Simulation summary

ordered Mg0.75Zn0.25In3 [P4/mmm] by r2SCAN -> elastic stiffness constant C11 59.8 GPa, elastic stiffness constant C12 38.5 GPa, elastic stiffness constant C13 37.0 GPa, elastic stiffness constant C33 63.4 GPa, elastic stiffness constant C44 5.4 GPa, elastic stiffness constant C66 8.5 GPa
Zn3PdRh2 [P4/mmm] by r2SCAN -> elastic stiffness constant C11 249 GPa, elastic stiffness constant C12 153 GPa, elastic stiffness constant C13 149 GPa, elastic stiffness constant C33 252 GPa, elastic stiffness constant C44 101 GPa, elastic stiffness constant C66 105 GPa
ZnAgLa3 [Cmcm] by r2SCAN -> elastic stiffness constant C44 27.4 GPa, elastic stiffness constant C55 15.3 GPa, elastic stiffness constant C66 27.6 GPa
AuAg2Sc3 [P4/mmm] by r2SCAN -> elastic stiffness constant C11 130 GPa, elastic stiffness constant C12 82.1 GPa, elastic stiffness constant C13 80.9 GPa, elastic stiffness constant C33 127 GPa, elastic stiffness constant C44 50.4 GPa, elastic stiffness constant C66 50.4 GPa